DFT results

Sr2MgRhO6 (space group I4/m), neutral O vacancy (4-fold site), 30-atom cell by DFT-r2SCAN (remark: not the ground state) => maximum spin magnetic moment on a single atom 1.153 μ_B
ScIn$_{3}$GaN$_{5}$ (space group Imm2) by DFT-PBEsol => calculated widest DOS gap near the Fermi level E$_{F}$ 0.365 eV, calculated electronic gap between occupied and empty levels 0.365 eV
ZnTa2O6 (space group P42/mnm), C substituting for O (site 1 of 2), 4.17% C by DFT-HSE06 (remark: doubtful: two programs disagree under PBEsol) => maximum spin magnetic moment on a single atom 1.026 μ_B
Ti$_{2}$Nb$_{2}$In (space group C2/m), (010) facet, 11.1 Å thin film by DFT-PBEsol => electron work function 4.24 eV
Ca$_{3}$MgLa$_{2}$Pt$_{4}$ (space group C222) by DFT-PBEsol => enthalpy of formation -0.72 eV/atom
Ta$_{6}$Mo (space group R$\bar{3}$m), W atom occupying a Ta lattice site (next to 3 Mo and 11 Ta), on 1 of 24 sublattice sites by vdW-DF3-opt2 => N(E) within ~0.4 eV of E$_{F}$ 1.156 states/eV per atom
Mg$_{2}$CdHgSeTe$_{3}$ (space group Pm) by DFT-r2SCAN => ρ$_{calc}$ 5.219 g/cm3, mean distance to the closest neighbouring atom 2.716 angstrom, a-axis lattice constant 7.403 angstrom, lattice parameter b 4.531 angstrom, length of lattice vector c 7.811 angstrom, interaxial angle β in the conventional cell 90.19 degrees
HfZrAg (space group P4/mmm), (110) facet, 9.0 Å thin film by DFT-PBEsol => surface energy σ 1.97 J m⁻²